[optB86b-vdW on r²SCAN geometries] tetragonal Ru2Al3 in I4/mmm, No. 139, indium diffusion via vacancies, substitutional on the Ru site, paired with V_Ru (remark: not checked against measurements): E_b(solute–vacancy), with E_b > 0 for attraction = 0.35 eV
[PBEsol on r²SCAN geometries] trigonal Ta2C in P-3m1, No. 164, indium diffusion via vacancies, substitutional on the Ta site, paired with V_Ta (remark: not checked against measurements): E_b(solute–vacancy), with E_b > 0 for attraction = 1.05 eV
[RPBE on r²SCAN geometries] cubic NbC in Fm-3m, No. 225, sodium diffusion via vacancies, substitutional on the Nb site, paired with V_Nb (remark: not checked against measurements; the ideal crystal is unstable in this method): E_b(solute–vacancy), with E_b > 0 for attraction = -0.13 eV
[optB86b-vdW on r²SCAN geometries] IrAl in Pm-3m, Co migration by the vacancy mechanism, on Al's site, paired with a vacancy of Al (remark: not checked against measurements): E_b(solute–vacancy), with E_b > 0 for attraction = -0.18 eV
[optB86b-vdW on r²SCAN geometries] cubic NiSi2 in Fm-3m, No. 225, iron diffusion via vacancies, substitutional on the Ni site, paired with V_Ni (remark: not checked against measurements): E_b(solute–vacancy), with E_b > 0 for attraction = -0.02 eV
[optB86b-vdW on r²SCAN geometries] MoN in Pnma, Re migration by the vacancy mechanism, on Mo's site, paired with a vacancy of Mo, axes b < c < a (remark: not checked against measurements; the perfect host can distort, which makes this less sure): E_b(solute–vacancy), with E_b > 0 for attraction = 0.26 eV
[optB86b-vdW on r²SCAN geometries] hexagonal TiB2 in P6/mmm, No. 191, yttrium diffusion via vacancies, substitutional on the Ti site, paired with V_Ti (remark: not checked against measurements; may not be converged with the cell's size): E_b(solute–vacancy), with E_b > 0 for attraction = -0.11 eV
[optB86b-vdW on r²SCAN geometries] cubic HfC in Fm-3m, No. 225, sodium diffusion via vacancies, substitutional on the Hf site, paired with V_Hf (remark: not checked against measurements): E_b(solute–vacancy), with E_b > 0 for attraction = 2.56 eV